Computed values

Formula & Symmetry & Case & Method & Result \\
\hline
Sc₃Rb₃Te₄Se₂ & No. 12 & - & DD-r2SCANH & calculated VBM–CBM gap 2.20 eV \\
sodium aluminum selenide NaAlSe₂ & No. 15 & - & PBEsol & formation energy per atom -1.01 eV/atom \\
La3CuAl3Ge2 & P-62m & - & PBEsol & resistivity ρ at 300 K 90.3 micro-ohm cm \\
Ge4O2SBr2 & C2/m & - & evGW0@r2SCAN & calculated VBM–CBM gap 1.96 eV \\
Ag₃PO₄ & No. 164 & +1% uniaxial strain parallel to [112̄0] & r2SCAN+D4 & calculated lowest direct band-gap energy E_dir 1.133 eV \\
paramontroseite VO₂ & - & - & BEEF-vdW & magnetic moment 0.33 μB/atom \\
CdMgSSe & No. 156 & at 3 GPa & r2SCAN & lowest optical-branch frequency at the BZ center (negative for an imaginary mode) 25.07 1/cm; mean high-frequency relative permittivity 4.824; long-wavelength index of refraction (isotropic average) 2.196 \\
intermetallic ScRu₂Ga & No. 225 & in the unit cell of ScCu₂Ga & r2SCAN & electron-phonon coupling constant λ 0.813; electronic mean free path at T = 300 K 2.506 nm \\